Relaxed structures from a DFT study of one CO molecule in amorphous As2Se3

They can include metastable forms, forms that only their symmetry keeps from distorting, and reference structures, such as a clean host or a free molecule. Many lattices were held, and may come from another functional. Learned potentials proposed many of the starting structures, and made any amorphous part.

A cell of the film with one added CO (42 As, 1 C, 1 O and 63 Se atoms), relaxed in r2SCAN+rVV10:
107
Lattice="14.4986 0.0658 0.3982 0.066 14.5726 -0.5141 0.3982 -0.5143 14.3585" pbc="T T T"
Se 4.488 5.589 0.248
Se 7.661 3.287 0.472
As 11.929 3.517 0.467
Se 8.589 13.64 0.532
As 0.977 13.916 0.558
Se 12.484 7.028 0.926
As 0.085 5.887 1.04
As 8.874 8.647 1.346
Se 3.253 14.108 1.312
Se 0.325 11.719 1.449
Se 10.908 1.635 1.577
Se 2.764 3.343 1.59
Se 10.175 10.576 1.789
Se 13.892 3.635 1.853
Se 3.921 10.333 1.879
As 4.999 4.186 2.106
As 7.092 12.866 2.243
As 8.868 2.535 2.471
As 9.666 4.916 2.664
As 3.49 8.064 2.695
Se 6.873 8.57 2.846
Se 1.142 8.578 2.863
Se 5.957 0.412 3.191
Se 11.565 13.28 3.275
Se 0.168 6.497 3.375
As 5.432 10.512 3.728
Se 10.223 7.936 3.797
As 2.236 3.712 3.944
Se 7.608 5.267 3.871
As 13.848 12.668 3.874
As 2.228 -0.034 3.976
Se 4.123 5.194 4.207
Se 8.272 13.091 4.348
Se 11.249 4.68 4.447
As 8.12 7.539 4.709
Se 3.606 12.991 4.736
Se 13.596 1.779 4.827
As 11.193 2.308 4.844
Se 3.427 1.811 4.944
Se 4.315 8.751 4.926
Se 13.131 10.595 4.864
As 10.939 11.664 4.988
As 1.689 11.744 5.54
As 6.538 0.133 5.597
Se 7.691 2.236 5.757
Se 7.63 10.423 6.465
Se 11.164 13.328 6.768
Se 2.42 6.655 6.913
As 2.005 4.303 7.026
Se 0.71 13.393 7.06
As 13.636 2.07 7.217
As 5.999 11.984 7.213
Se 11.272 2.509 7.269
Se 11.005 6.706 7.335
Se 2.908 10.725 7.358
Se 14.102 4.449 7.484
Se 14.122 8.729 7.694
Se 8.081 4.845 7.772
Se 10.751 9.95 7.881
Se 7.558 13.734 7.965
As 8.066 2.45 8.144
Se 3.782 -0.073 8.335
As 7.79 8.918 8.403
As 12.085 11.876 8.453
As 0.853 7.141 8.68
As 2.38 12.751 8.692
Se 5.394 8.672 8.795
As 12.086 8.219 8.889
As 10.078 5.276 9.035
Se 5.881 2.497 9.137
Se 2.651 4.056 9.367
As 5.541 10.946 9.522
As 5.703 0.181 9.81
O 12.221 1.374 10.063
Se 2.198 8.599 10.062
Se 7.841 10.607 10.122
C 11.113 1.347 10.331
As 0.724 3.072 10.337
Se 10.963 12.665 10.442
Se 9.208 7.002 10.562
Se 14.237 10.944 10.683
Se 1.55 0.846 10.95
Se 4.862 5.783 10.997
As 13.188 13.035 11.372
Se 8.653 3.795 11.569
As 2.824 6.882 11.685
As 4.07 13.585 11.704
Se 12.1 5.105 11.809
As 6.094 7.54 12.139
Se 8.243 0.257 12.161
Se 1.334 3.873 12.528
As 9.826 5.693 12.496
Se 11.982 8.746 12.603
Se 1.96 12.731 12.671
Se 5.921 12.46 12.791
As 13.382 6.808 12.941
Se 4.595 1.184 13.035
As 9.521 2.1 13.043
Se 4.024 8.521 12.991
As 13.973 10.136 12.95
Se 13.137 1.437 13.167
As 0.998 1.552 13.222
Se 12.976 12.231 13.649
As 6.632 0.102 13.989
Se 7.978 9.479 13.998
As 9.842 10.993 14.004
Se 6.891 6.252 14.056

A cell of the film with one added CO (42 As, 1 C, 1 O and 63 Se atoms), relaxed in r2SCAN+rVV10:
107
Lattice="14.4986 0.0658 0.3982 0.066 14.5726 -0.5141 0.3982 -0.5143 14.3585" pbc="T T T"
Se 4.488 5.668 0.225
C 1.817 8.395 0.27
As 11.814 3.503 0.437
Se 7.728 3.238 0.53
Se 8.494 13.651 0.537
As 0.934 13.906 0.524
Se 12.375 7.1 0.957
As 8.742 8.592 1.3
Se 3.213 14.115 1.282
Se 0.271 11.713 1.398
As 14.439 5.982 1.507
Se 10.987 1.563 1.607
Se 2.661 3.393 1.562
Se 9.992 10.548 1.818
Se 13.738 3.667 1.87
As 4.917 4.164 2.033
Se 3.722 10.232 2.052
As 6.933 12.919 2.214
As 8.915 2.374 2.507
As 9.71 4.744 2.837
Se 6.762 8.39 2.808
As 3.328 7.965 2.903
Se 11.495 13.218 3.15
Se 5.895 0.497 3.209
Se 1.012 8.48 3.384
Se 10.144 7.829 3.738
As 5.435 10.371 3.715
As 13.778 12.666 3.814
As 2.167 3.696 3.935
Se 7.58 5.135 3.878
Se 14.469 6.441 3.891
As 2.186 -0.094 3.957
Se 4.11 5.106 4.205
Se 8.156 13.035 4.298
Se 11.176 4.496 4.732
As 8.064 7.428 4.681
Se 3.644 12.98 4.689
Se 13.078 10.606 4.856
As 10.868 11.639 4.902
Se 13.654 1.712 5.025
Se 3.305 1.779 4.958
Se 4.383 8.651 5.027
As 11.226 2.132 5.159
As 1.74 11.723 5.49
As 6.512 0.136 5.611
Se 7.753 2.187 5.753
Se 7.687 10.394 6.439
Se 11.075 13.348 6.624
Se 2.459 6.74 6.945
As 2.08 4.391 7.04
Se 0.75 13.41 6.96
As 6.025 11.931 7.17
Se 11.097 6.801 7.341
As 13.824 2.122 7.392
Se 2.907 10.73 7.356
Se 14.18 4.524 7.517
Se 11.44 2.38 7.6
Se 8.199 4.811 7.766
Se 14.174 8.831 7.769
Se 7.565 13.71 7.891
Se 10.783 10.069 8.049
As 8.151 2.416 8.131
Se 3.784 -0.058 8.321
As 12.186 12.045 8.306
As 7.867 8.933 8.408
As 0.927 7.24 8.741
As 2.358 12.767 8.652
Se 5.47 8.659 8.755
As 10.236 5.256 8.973
As 12.133 8.297 8.959
Se 5.956 2.472 9.119
Se 2.748 4.096 9.377
As 5.561 10.928 9.485
As 5.732 0.155 9.77
Se 2.349 8.677 10.067
Se 7.864 10.637 10.107
Se 11.24 13.393 10.071
As 0.786 3.18 10.328
Se 9.324 6.924 10.531
Se 14.035 11.028 10.623
Se 5.113 5.783 10.821
Se 1.547 0.923 10.911
As 13.316 13.26 11.34
Se 8.87 3.667 11.536
As 3.162 6.953 11.613
As 4.017 13.575 11.656
Se 12.255 5.19 11.82
As 6.465 7.426 12.021
Se 8.229 0.222 12.143
Se 1.378 3.927 12.545
As 9.954 5.623 12.463
Se 1.912 12.707 12.636
Se 4.493 8.629 12.74
Se 11.827 8.812 12.654
Se 5.857 12.46 12.773
As 13.735 10.349 12.935
Se 4.548 1.175 12.969
Se 13.054 1.588 12.98
As 13.362 6.974 13
As 9.567 1.985 13.108
As 0.903 1.605 13.158
Se 12.688 12.432 13.542
As 6.579 0.097 13.949
Se 7.01 6.073 14.006
As 9.658 10.969 14.035
O 1.411 8.453 14.052
Se 7.74 9.516 14.105

A cell of the film with one added CO (42 As, 1 C, 1 O and 63 Se atoms), relaxed in r2SCAN+rVV10:
107
Lattice="14.4986 0.0658 0.3982 0.066 14.5726 -0.5141 0.3982 -0.5143 14.3585" pbc="T T T"
Se 4.471 5.697 0.193
C 1.797 8.388 0.245
As 11.81 3.495 0.406
Se 7.729 3.252 0.473
Se 8.501 13.644 0.493
As 0.898 13.898 0.477
Se 12.367 7.08 0.897
As 8.736 8.593 1.233
Se 3.176 14.121 1.23
Se 0.259 11.693 1.351
Se 2.652 3.414 1.508
As 14.429 5.969 1.475
Se 10.97 1.555 1.564
Se 13.726 3.657 1.85
Se 10.008 10.536 1.753
As 4.909 4.18 1.986
Se 3.699 10.229 2.025
As 6.952 12.894 2.172
As 8.899 2.379 2.456
Se 6.76 8.408 2.75
As 9.712 4.741 2.797
As 3.322 7.958 2.873
Se 5.875 0.459 3.142
Se 11.484 13.212 3.101
Se 1.007 8.478 3.35
Se 10.149 7.831 3.691
As 5.419 10.371 3.677
Se 7.569 5.152 3.806
As 13.767 12.649 3.765
As 2.163 -0.076 3.908
As 2.161 3.698 3.884
Se 14.455 6.442 3.858
Se 4.099 5.111 4.168
Se 8.157 13.054 4.264
As 8.064 7.44 4.621
Se 3.602 12.986 4.644
Se 11.149 4.483 4.71
Se 13.057 10.602 4.82
Se 3.32 1.788 4.888
As 10.847 11.638 4.855
Se 13.605 1.691 5.033
Se 4.397 8.636 4.992
As 11.181 2.119 5.153
As 1.688 11.749 5.444
As 6.48 0.134 5.551
Se 7.679 2.213 5.69
Se 7.66 10.402 6.394
Se 11.049 13.345 6.581
Se 2.408 6.745 6.88
Se 0.717 13.446 6.918
As 2.015 4.399 6.986
As 5.996 11.939 7.118
Se 11.05 6.822 7.29
Se 2.856 10.742 7.304
As 13.771 2.142 7.392
Se 14.116 4.546 7.478
Se 11.384 2.372 7.595
Se 8.152 4.83 7.717
Se 14.136 8.843 7.732
Se 7.537 13.718 7.839
Se 10.753 10.09 8.043
As 8.104 2.434 8.064
Se 3.758 -0.049 8.27
As 12.187 12.05 8.254
As 7.83 8.941 8.362
As 2.327 12.782 8.602
As 0.893 7.246 8.692
Se 5.431 8.667 8.702
As 10.197 5.268 8.917
As 12.098 8.297 8.92
Se 5.925 2.479 9.087
Se 2.703 4.129 9.319
As 5.521 10.936 9.433
As 5.705 0.157 9.721
Se 2.319 8.683 10.014
Se 11.287 13.448 10.007
Se 7.821 10.643 10.063
As 0.764 3.181 10.289
Se 9.296 6.933 10.486
Se 14.048 11.047 10.553
Se 5.068 5.785 10.776
Se 1.558 0.937 10.877
As 13.345 13.274 11.297
Se 8.848 3.671 11.483
As 3.121 6.966 11.568
As 4.022 13.585 11.626
Se 12.233 5.179 11.757
As 6.423 7.433 11.961
Se 8.239 0.216 12.096
As 9.937 5.624 12.41
Se 1.358 3.942 12.501
Se 11.867 8.802 12.58
Se 1.903 12.723 12.591
Se 4.457 8.638 12.697
Se 5.858 12.465 12.737
Se 4.561 1.183 12.936
As 13.37 6.941 12.942
As 13.768 10.346 12.861
Se 13.057 1.583 12.95
As 9.565 1.994 13.05
As 0.907 1.617 13.123
Se 12.702 12.417 13.486
As 6.594 0.1 13.907
Se 6.989 6.094 13.951
O 1.364 8.406 14.027
Se 7.763 9.511 14.024
As 9.677 10.973 13.977

A cell of the film with one added CO (42 As, 1 C, 1 O and 63 Se atoms), relaxed in r2SCAN+rVV10:
107
Lattice="14.4986 0.0658 0.3982 0.066 14.5726 -0.5141 0.3982 -0.5143 14.3585" pbc="T T T"
Se 7.202 10.07 -0.063
As 9.135 11.499 -0.083
Se 4.406 5.671 0.222
Se 7.657 3.218 0.549
As 11.716 3.499 0.492
As 1.021 13.97 0.454
Se 8.343 13.726 0.567
Se 3.305 14.121 1.234
Se 0.278 11.807 1.341
Se 2.59 3.299 1.491
Se 11.944 6.955 1.544
As 8.59 8.61 1.519
Se 10.92 1.556 1.677
As 14.196 6.056 1.665
Se 13.718 3.663 1.824
Se 3.727 10.292 1.788
As 4.86 4.07 1.944
Se 9.718 10.615 2.135
As 6.753 13.121 2.263
As 8.833 2.372 2.539
As 3.242 8.103 2.749
As 9.537 4.773 2.905
Se 6.529 8.302 2.881
Se 0.898 8.589 2.929
Se 11.426 13.247 3.188
Se 5.866 0.731 3.356
As 2.282 14.319 3.389
As 5.354 10.487 3.545
As 2.065 3.687 3.823
As 13.751 12.761 3.754
Se 7.419 5.038 4.032
Se 14.611 6.532 3.994
Se 9.827 7.85 4.024
Se 4.081 5.015 4.071
Se 8.092 13.082 4.274
Se 3.842 12.936 4.601
Se 11.129 4.529 4.693
Se 13.714 1.754 4.807
As 7.708 7.352 4.839
Se 13.169 10.665 4.8
Se 4.075 8.955 4.937
Se 3.03 1.725 5.002
As 10.962 11.675 5.005
As 11.284 2.153 5.099
As 2.015 11.525 5.402
As 6.6 0.239 5.723
Se 8.049 2.147 5.864
Se 7.89 10.414 6.354
Se 2.691 6.58 6.651
Se 0.839 13.275 6.681
Se 11.257 13.42 6.675
As 2.363 4.228 7.04
As 6.172 11.852 7.142
As 14.009 1.986 7.178
Se 14.466 4.365 7.429
Se 11.38 6.756 7.438
Se 3.079 10.796 7.426
Se 11.657 2.44 7.509
Se 14.414 8.906 7.721
Se 8.49 4.774 7.842
Se 7.625 13.692 7.888
Se 11.039 10.08 7.962
Se 3.82 0.029 8.229
As 8.357 2.391 8.25
As 8.169 8.921 8.29
As 12.27 12.131 8.429
As 1.258 7.206 8.455
As 2.344 12.884 8.522
Se 5.791 8.527 8.623
As 12.389 8.355 8.964
Se 6.077 2.48 9.053
As 10.478 5.271 9.117
Se 2.899 4.097 9.421
As 5.774 10.778 9.427
As 5.751 0.176 9.706
Se 2.848 8.566 9.675
Se 8.098 10.586 10.024
Se 11.099 13.251 10.217
As 0.821 3.329 10.296
Se 9.473 6.974 10.558
Se 1.39 1.012 10.842
Se 5.326 5.702 10.858
Se 13.893 10.938 10.897
O 14.469 7.832 11.345
As 3.299 6.858 11.392
As 13.202 13.224 11.454
As 3.945 13.586 11.529
Se 8.854 3.732 11.577
C 0.779 8.111 11.691
Se 8.166 0.271 12.131
As 6.501 7.419 12.133
Se 12.222 5.272 12.276
Se 1.333 4.011 12.555
As 9.856 5.701 12.571
Se 5.8 12.487 12.64
Se 1.886 12.711 12.566
Se 4.429 8.516 12.735
Se 4.45 1.189 12.848
Se 12.952 1.663 12.98
As 0.813 1.695 13.115
As 9.512 2.011 13.13
Se 11.553 8.859 13.068
As 13.502 10.387 13.236
As 13.018 7.054 13.709
Se 12.557 12.555 13.694
As 6.468 0.12 13.885
Se 6.962 6.055 14.123

A cell of the film with one added CO (42 As, 1 C, 1 O and 63 Se atoms), relaxed in r2SCAN+rVV10:
107
Lattice="14.1079 -0.1771 -0.0477 -0.1862 14.6482 0.2747 -0.0532 0.2652 14.6009" pbc="T T T"
As 3.102 11.657 0.464
C 6.902 3.087 0.682
Se 0.184 6.2 0.849
As 9.703 6.259 0.769
Se 4.756 9.925 0.799
As 10.654 12.498 0.911
Se 2.425 6.947 1.03
O 7.698 3.679 1.25
Se 8.669 0.449 1.288
As 4.606 1.737 1.42
Se 2.537 0.419 1.466
As 12.405 0.706 1.558
Se 12.427 11.094 1.729
Se 10.459 8.24 1.862
Se 3.878 3.979 2.061
Se 6.505 6.499 2.11
Se 8.733 11.439 2.128
As 0.155 12.883 2.051
Se 5.48 13.297 2.172
Se 1.698 11.024 2.343
As 10.361 1.452 2.788
Se 13.573 2.444 2.751
As 7.7 13.552 3.164
As 7.02 8.492 3.343
As 12.067 7.442 3.521
Se 11.142 5.22 3.645
As 7.673 5.24 3.902
Se 4.787 9.469 3.868
As 1.051 1.212 3.983
As 4.143 13.443 4.19
Se 4.252 1.23 4.408
Se -0.122 13.634 4.352
Se 3.206 6.73 4.627
Se 10.219 14.404 4.721
As 1.908 4.704 5.034
As 6.557 1.717 5.135
Se 13.859 10.257 5.167
Se 6.043 4.093 5.293
Se 7.384 7.169 5.324
Se 10.903 8.648 5.27
As 12.236 4.451 5.685
Se 5.859 12.874 5.772
Se 0.058 6.073 5.862
As 2.03 10.616 6.029
Se 9.425 2.716 6.101
Se 0.139 1.796 6.182
Se 5.088 9.408 6.177
As 12.929 8.607 6.618
As 10.884 0.935 6.768
As 3.765 7.457 6.871
Se 3.018 4.075 7.052
Se 11.06 5.759 7.352
As 10.974 11.575 7.352
As 4.547 14.075 7.442
Se 6.279 1.289 7.523
As 2.147 1.835 7.492
Se 8.619 10.894 7.469
Se 1.591 12.441 7.589
Se 1.922 8.868 7.677
As 9.73 3.948 8.218
Se 9.085 14.248 8.253
Se 12.078 9.823 8.542
Se 6.508 8.454 8.7
As 8.916 8.832 8.668
As 13.779 4.029 8.942
Se 11.312 2.408 9.111
Se 5.04 12.541 9.245
Se 12.697 14.062 9.441
Se 1.222 6.112 9.476
As 10.612 12.8 9.456
Se 1.127 2.318 9.599
As 2.76 11.744 9.568
Se 6.204 4.458 10.223
Se 9.425 6.229 10.517
Se 3.929 7.378 10.512
As 8.57 1.862 10.634
Se 1.925 13.748 10.697
Se 6.405 0.7 10.796
Se 8.988 9.862 10.878
As 6.203 8.089 11.031
As 13.827 12.649 11.026
Se 12.821 4.369 11.123
As 4.189 5.139 11.409
As 7.485 13.392 11.596
As 0.666 5.914 11.778
As 7.72 5.255 11.932
Se 13.831 7.94 11.881
Se 5.547 10.24 11.91
Se 9.493 14.684 12.016
As 10.098 8.029 12.054
As 13.084 1.289 12.336
Se 8.768 3.212 12.627
Se 1.061 2.48 13.082
Se 13.285 13.605 13.225
As 3.869 9.109 13.326
Se 1.985 10.627 13.287
Se 9.959 11.546 13.513
As 2.467 0.622 13.603
Se 4.45 1.983 13.566
Se 5.14 5.765 13.558
Se 8.402 7.875 13.775
Se 6.582 13.248 13.851
Se 11.552 5.922 13.965
As 12.957 7.9 14.116
Se 11.653 2.046 14.156
As 7.655 11.172 14.399
As 3.019 5.113 14.592

A cell of the film with one added CO (42 As, 1 C, 1 O and 63 Se atoms), relaxed in r2SCAN+rVV10:
107
Lattice="14.1079 -0.1771 -0.0477 -0.1862 14.6482 0.2747 -0.0532 0.2652 14.6009" pbc="T T T"
As 2.972 4.801 0.106
As 2.984 11.638 0.413
Se 4.666 9.922 0.675
As 9.668 6.269 0.83
Se 0.088 6.169 0.907
As 10.641 12.546 0.983
Se 2.332 6.901 1.127
Se 8.415 0.675 1.277
As 12.329 0.784 1.325
Se 2.565 0.474 1.365
As 4.66 1.713 1.513
Se 12.388 11.115 1.782
Se 10.483 8.242 1.925
Se 6.343 6.378 1.958
Se 3.919 3.955 2.127
As 0.135 12.876 2.056
Se 8.672 11.568 2.156
Se 5.452 13.29 2.166
Se 1.656 11.004 2.342
As 10.302 1.597 2.568
Se 13.493 2.431 2.638
As 6.992 8.408 3.085
As 7.683 13.703 3.189
As 7.631 5.12 3.648
Se 11.121 5.208 3.647
As 12.09 7.415 3.577
Se 4.824 9.405 3.792
As 1.008 1.233 3.852
As 4.096 13.39 4.163
Se -0.112 13.652 4.336
Se 4.18 1.164 4.449
Se 10.288 14.473 4.398
Se 3.1 6.748 4.58
As 6.527 1.69 5.026
As 1.794 4.723 4.971
Se 7.57 7.109 5.029
Se 6.107 4.08 5.212
Se 13.912 10.262 5.254
Se 10.977 8.578 5.39
As 12.114 4.429 5.719
Se 5.752 12.799 5.806
Se -0.042 6.041 5.949
Se 0.062 1.883 6.007
Se 9.448 2.57 5.97
As 2.127 10.564 6.005
Se 5.199 9.26 6.088
As 13.02 8.586 6.712
As 10.917 0.835 6.751
As 3.794 7.378 6.81
Se 3.015 4.026 6.896
Se 10.794 5.687 7.336
Se 6.41 1.31 7.405
As 2.02 1.847 7.358
As 4.567 14.195 7.437
Se 8.607 10.738 7.489
As 10.95 11.456 7.454
Se 1.781 12.447 7.521
Se 2.052 8.864 7.699
As 9.545 3.768 8.118
Se 9.082 14.128 8.156
Se 12.085 9.729 8.65
Se 6.497 8.26 8.658
As 8.89 8.716 8.74
As 13.531 4.066 8.807
Se 11.195 2.251 8.96
Se 0.873 2.354 9.382
Se 0.971 6.14 9.37
Se 5.115 12.942 9.42
Se 12.686 13.925 9.437
As 2.925 11.81 9.537
As 10.562 12.741 9.493
O 4.087 2.075 9.728
Se 3.831 7.218 10.432
Se 6.261 4.444 10.454
C 4.076 1.408 10.654
Se 1.87 13.677 10.68
Se 9.349 6.068 10.751
Se 7.186 1.16 10.874
Se 8.871 9.774 10.932
As 6.064 8.023 10.992
Se 12.708 4.252 11.074
As 13.812 12.531 11.055
As 4.131 5.047 11.468
As 9.175 2.327 11.623
As 0.561 5.801 11.691
As 7.984 13.692 11.728
Se 5.352 10.188 11.781
Se 13.767 7.836 11.896
As 10.071 7.99 12.108
As 13.384 1.241 12.17
As 7.559 5.429 12.25
Se 10 0.225 12.488
Se 1.409 2.414 12.817
As 3.711 9.09 13.247
Se 1.816 10.611 13.274
Se 13.481 13.6 13.252
As 2.794 0.605 13.512
Se 8.373 3.563 13.582
Se 4.972 5.819 13.606
Se 9.961 11.582 13.577
Se 4.736 2.015 13.653
Se 6.57 13.293 13.705
Se 12.039 2.313 13.906
Se 8.407 7.958 13.855
Se 11.482 5.922 14.004
As 12.92 7.876 14.149
As 7.636 11.287 14.402

A cell of the film with one added CO (42 As, 1 C, 1 O and 63 Se atoms), relaxed in r2SCAN+rVV10:
107
Lattice="14.1079 -0.1771 -0.0477 -0.1862 14.6482 0.2747 -0.0532 0.2652 14.6009" pbc="T T T"
As 2.908 4.748 0.081
As 2.971 11.624 0.476
Se 4.532 9.796 0.739
Se 0 6.075 0.826
As 9.669 6.244 0.757
As 10.644 12.566 0.984
Se 2.234 6.792 1.184
Se 8.477 0.654 1.329
Se 2.544 0.437 1.415
As 4.65 1.663 1.42
As 12.354 0.783 1.479
Se 6.228 6.288 1.808
Se 12.376 11.149 1.832
Se 10.518 8.193 1.867
Se 3.933 3.901 2.063
As 0.126 12.909 2.114
Se 8.709 11.565 2.189
Se 5.467 13.226 2.176
Se 1.638 11.036 2.407
As 10.308 1.552 2.72
Se 13.531 2.457 2.767
As 6.949 8.367 2.816
As 7.666 13.678 3.214
As 7.635 5.064 3.397
As 12.097 7.369 3.549
Se 11.112 5.181 3.705
Se 4.858 9.36 3.715
As 1.059 1.242 3.958
As 4.12 13.355 4.182
Se 4.265 1.142 4.389
Se -0.097 13.673 4.407
Se 10.238 14.413 4.543
Se 3.212 6.71 4.562
Se 7.737 7.111 4.694
As 6.604 1.654 4.991
Se 6.11 4.029 4.988
As 1.924 4.688 4.979
Se 11.022 8.594 5.348
Se 13.956 10.294 5.272
As 12.257 4.404 5.72
Se 5.783 12.773 5.82
Se 0.082 6.037 5.873
Se 5.349 9.133 6.006
As 2.175 10.629 6.011
Se 9.539 2.637 6.076
Se 0.208 1.812 6.181
As 13.053 8.583 6.684
As 10.981 0.845 6.766
As 3.857 7.375 6.802
Se 3.148 4.07 6.928
Se 6.44 1.345 7.393
Se 11.087 5.663 7.427
Se 8.66 10.916 7.435
As 4.611 14.205 7.431
As 2.234 1.872 7.456
As 11.035 11.496 7.465
Se 1.812 12.486 7.56
C 6.463 5.807 7.68
O 7.602 5.891 7.67
Se 2.135 8.916 7.672
As 9.807 3.778 8.245
Se 9.173 14.213 8.291
Se 12.047 9.679 8.624
As 8.664 8.9 8.716
Se 6.227 9.098 8.781
As 13.73 3.994 8.857
Se 11.43 2.216 9.017
Se 0.983 6.23 9.331
Se 5.16 12.932 9.405
Se 12.81 13.948 9.439
Se 1.218 2.403 9.549
As 10.681 12.777 9.533
As 2.974 11.835 9.568
Se 3.784 7.213 10.328
Se 6.112 4.299 10.457
Se 9.214 6.079 10.635
Se 1.996 13.746 10.713
Se 6.824 0.962 10.863
As 5.957 8.092 10.937
Se 8.913 9.856 10.941
Se 12.797 4.286 11.065
As -0.176 12.758 11.127
As 8.845 2.203 11.385
As 3.999 5.046 11.399
As 0.615 5.901 11.658
As 7.798 13.573 11.691
Se 13.766 7.906 11.883
As 10.032 7.945 12.003
Se 5.253 10.129 11.989
As 7.463 5.378 12.171
Se 9.825 0.194 12.305
As 13.212 1.254 12.255
Se 1.207 2.438 12.946
As 3.52 9.036 13.303
Se 13.401 13.595 13.259
Se 8.338 3.492 13.403
Se 1.699 10.645 13.365
As 2.586 0.592 13.543
Se 4.86 5.817 13.525
Se 4.559 1.973 13.55
Se 9.946 11.565 13.602
Se 8.401 7.931 13.789
Se 6.546 13.229 13.773
Se 11.455 5.895 13.898
Se 11.853 2.209 14.048
As 12.882 7.856 14.12
As 7.655 11.235 14.474

A cell of the film with one added CO (42 As, 1 C, 1 O and 63 Se atoms), relaxed in r2SCAN+rVV10:
107
Lattice="14.1079 -0.1771 -0.0477 -0.1862 14.6482 0.2747 -0.0532 0.2652 14.6009" pbc="T T T"
As 3.043 11.668 0.424
Se 4.715 9.928 0.632
As 10.659 12.559 0.71
Se 0.138 6.189 1.034
As 9.702 6.168 0.951
Se 2.376 6.958 1.097
Se 8.489 0.668 1.242
Se 2.56 0.443 1.404
As 4.628 1.741 1.418
As 12.322 0.736 1.458
Se 12.342 11.15 1.704
Se 8.659 11.512 1.758
Se 6.309 6.362 1.98
Se 10.492 8.165 2.025
As 0.12 12.883 2.023
Se 3.86 3.958 2.074
Se 5.459 13.308 2.058
Se 1.658 11.017 2.319
As 10.296 1.57 2.671
Se 13.52 2.413 2.715
As 7.706 13.584 2.994
As 7.028 8.408 3.051
As 7.631 5.128 3.647
As 12.124 7.373 3.685
Se 11.17 5.166 3.766
Se 4.882 9.442 3.791
As 1.028 1.197 3.92
As 4.167 13.43 4.107
Se -0.143 13.624 4.324
Se 4.248 1.212 4.356
Se 10.173 14.486 4.547
Se 3.116 6.801 4.589
O 9.254 11.294 4.706
C 8.441 10.513 4.889
As 6.572 1.741 5.021
As 1.835 4.769 5.007
Se 7.654 7.138 4.994
Se 6.098 4.114 5.215
Se 13.912 10.24 5.291
Se 11.038 8.499 5.539
Se 5.893 12.892 5.697
As 12.189 4.422 5.84
Se 0.012 6.064 6.022
As 2.128 10.626 6.019
Se 0.151 1.833 6.119
Se 9.461 2.652 6.058
Se 5.245 9.299 6.085
As 10.926 0.885 6.739
As 3.825 7.442 6.814
As 13.093 8.603 6.831
Se 3.076 4.086 6.925
Se 6.375 1.352 7.408
As 2.156 1.886 7.43
Se 10.904 5.707 7.45
As 4.62 14.175 7.358
Se 1.748 12.507 7.526
As 10.956 11.477 7.568
Se 2.12 8.95 7.74
Se 8.594 10.849 7.897
As 9.649 3.798 8.234
Se 9.135 14.173 8.232
Se 6.569 8.175 8.666
As 8.95 8.676 8.832
Se 12.144 9.782 8.753
As 13.665 4.041 8.904
Se 11.294 2.269 9.025
Se 5.164 12.803 9.265
Se 0.957 6.239 9.425
Se 12.777 14.056 9.411
Se 1.138 2.42 9.523
As 2.914 11.869 9.533
As 10.67 12.842 9.568
Se 6.174 4.409 10.366
Se 3.819 7.223 10.385
Se 2.003 13.851 10.626
Se 6.713 1.038 10.76
Se 9.36 5.964 10.776
As 6.053 7.997 10.985
As -0.159 12.836 11.032
Se 12.76 4.275 11.131
Se 8.906 9.621 11.054
As 8.744 2.242 11.335
As 4.064 5.036 11.409
As 7.697 13.636 11.48
As 0.595 5.854 11.748
Se 5.327 10.201 11.661
Se 13.76 7.857 12.021
Se 9.756 0.201 12.131
As 13.202 1.263 12.241
As 7.486 5.361 12.187
As 10.089 7.825 12.208
Se 1.194 2.445 12.958
As 3.719 9.148 13.192
Se 1.874 10.717 13.23
Se 13.4 13.588 13.198
Se 10.018 11.572 13.307
Se 8.233 3.41 13.414
As 2.595 0.606 13.53
Se 4.556 1.998 13.54
Se 4.937 5.799 13.546
Se 6.507 13.25 13.566
Se 8.412 7.781 13.942
Se 11.794 2.147 14.025
Se 11.532 5.819 14.144
As 7.667 11.223 14.079
As 12.895 7.829 14.262
As 2.878 5.106 14.659
